Calculated properties

Within r²SCAN, Sr(BrO3)2·H2O (space group C2/c) is found to have a static εr of 8.8.
Within r²SCAN, Ba2CdWO6 (space group C2/m) is found to have a static εr of 27.6.
Within r2SCAN+U and HSE06, F3Mo (space group Pm-3m) is found to have a static εr of 4.4.
Within r²SCAN, LiSrGaN2 (space group C2/m) is found to have a static εr of 20.0.
IrNi2O6Zn (space group R3) was studied in r2SCAN+U and HSE06, where its static εr equals 22.1.
Ba2Fe2As4O11 (space group I4/mcm) was studied in r2SCAN+U and HSE06, where its static εr equals 9.3.
Within r2SCAN and r2SCAN+rVV10, InPSe2S2 (space group C2) is found to have a static εr of 9.3.
Within r2SCAN and r2SCAN+rVV10, anticotunnite Rb2S is found to have a static εr of 8.0.
Within r2SCAN+U and HSE06, Ba2Fe3O8 (space group P-1) is found to have a static εr of 19.2.
Within r2SCAN+U and HSE06, Ni2O8SrV2 (space group I41cd) is found to have a static εr of 12.2.
Within r²SCAN, Cs3O8Ta (space group I-42m) is found to have a static εr of 8.0.
Within r2SCAN+U and HSE06, Mg2ScWO6 (space group P1) is found to have a static εr of 17.8.